DFT results

crystal; functional; activation barrier from the separately adsorbed reactants [eV]
the reaction CH3C(C)C(C)CH2* + O* → CH2C(C)C(C)CH2* + OH* on Ru(10-15); RPBE//rev-vdW-DF2; 1.81